Simulation summary

Within PBE0-D3(BJ)//ωB97X-D3(BJ), the gas-phase ion-pair formation e⁻ + InBr3(py) → InBr2(py)⁺ + Br⁻ + e⁻ (py: pyridine) (remark: not checked against measurements) is found to have an Eth (thermochemical, 0 K) of 6.50 eV.
The etch step *CuCl + *Cl → CuCl2(g) (the Cu is an adatom, and takes Cl from the terrace) on Cu(100) with 1.0×10¹⁴ Cl/cm² on its terrace (1.01 nm² cell) was studied in r2SCAN+rVV10 (remark: not checked against measurements; the open-shell product is less sure), where its ΔEr for forming the separated products equals 3.84 eV and its E_des(product) equals 3.79 eV.
interstitially incorporated H close to where the HfO2/SiO2 stack meets a strained Si0.75Ge0.25(001) layer pseudomorphic to Si (0.5 Å into the Si0.75Ge0.25 from interface 4, the lower (001) face of Si0.75Ge0.25 against SiO2, bonded to 1 Si at charge +1, bonded to 1 Si at charge -1) was studied in DFT-r2SCAN (remark: one site in one model; shallow levels aren't counted), where its equilibrium trap charge state with the Fermi level at Ev of Si0.75Ge0.25 equals 1 e and its q (EF at Si0.75Ge0.25 CBM) equals -1 e.
W/Rh(111) surface alloy with 0.25 ML W in the top layer was studied in r2SCAN+rVV10 (remark: the slab's magnetism may be an artefact; the added element's arrangement is assumed), where its E_vac − EF equals 5.31 eV.
Within RPBE on r2SCAN geometries, Ag at the C position in tantalum hemicarbide (Ta2C) [P-3m1] (rich limits set by the pure elements or spontaneous vacancies, ignoring other compounds) (remark: not checked against measurements) is found to have a dissolution energy of Ag from bulk Ag (Ta-rich) of 6.84 eV and a dissolution energy of Ag from bulk Ag (C-rich) of 8.82 eV.
Within r2SCAN+rVV10, EtSH adsorbed on a free sheet of graphene (coverage 0.77 per nm², intact) is found to have a surface deformation energy of 0.00 eV, a ΔE_def of the adsorbate of 0.00 eV, an adsorbate-surface interaction energy E_int at the adsorbed geometry of -0.32 eV and a nonlocal vdW term of the adsorption energy of -0.20 eV.
substitutional Mo on the Pd site in amorphous Pd80Si20 (mean over sites) was studied in DFT-r2SCAN (remark: this method missed its lab check; a learned potential made the glass; only 1 site gave a value; sites were chosen for an easy hop of the host's atom), where its difference in vacancy-mediated diffusion activation energy from Pd self-diffusion, taken as barrier difference less vacancy binding energy equals 0.02 eV.
an O vacancy near the SiO2/Si0.75Ge0.25(001) interface, with Si0.75Ge0.25 strained to Si (3.0 Å into the amorphous SiO2 from interface 2, at a site bonded to 2 Si) was studied in DFT-HSE06 (remark: one site in one model), where its net spin moment, q = 0 equals 0.00 μ_B and its shortest Si-Si distance across the vacancy in charge state 0 equals 2.62 Å.
Within rev-vdW-DF2, the reaction CH2CHCHCH2O* → CH2CHCHCH2* + O* on Ru(10-15) is found to have a C-O bond length in the transition state (breaking bond) of 2.04 Å, a TS imaginary mode frequency with a frozen slab (absolute value) of 364 cm-1, a q_ads(TS), net Bader charge of -0.75 e and a ΔE_ZPE‡ for the forward reaction of -0.06 eV.
the elementary step CHCHCHCHCCHC* + O* → CCHCHCHCCHC* + OH* on Ir(111) was studied in r2SCAN+rVV10//rev-vdW-DF2 (remark: the same calculation in rev-vdW-DF2 missed its lab check), where its activation energy relative to the separately adsorbed reactants equals 1.74 eV.
Within DFT-r2SCAN, an O atom (bonded to 2 In and 1 Ga; 3.85 Å from the defect) at interstitial H (charge +1; as a hydroxyl; nearest metals Ga at 2.7 Å, In at 2.8 Å, In at 2.8 Å, In at 2.8 Å and Zn at 2.9 Å) in amorphous mixed oxide of indium, gallium and zinc in the atomic proportions 3:1:2 (remark: not checked against measurements; a learned potential made the glass; includes a lasting rearrangement of the glass; without the cell's charged background, about 0.2 eV higher per unit of positive charge; with the core hole its sign may differ) is found to have an initial-state O 1s core-level binding energy shift relative to the O average in the defect-free film of 0.35 eV and an O 1s binding energy shift in the initial-state approximation, relative to the same atom without the defect of -0.11 eV.
Within DFT-r2SCAN, the fcc Cu(111)/N-terminated NaCl-type TiN(111) (15 atomic layers)/fcc Cu(111) stack (listed from the bottom up, matched at 13:9:13 surface cells, strained by up to 1%, each crystal's close-packed rows turned from the last one's by 14° then 14°, the two leads aligned) (remark: an idealized interface) is found to have a Bader charge per area on the lower Cu (positive = electron loss) of 4.4 e/nm², a Bader charge per area on the TiN (positive = electron deficit) of -8.9 e/nm² and an areal Bader charge density of the top Cu of 4.4 e/nm².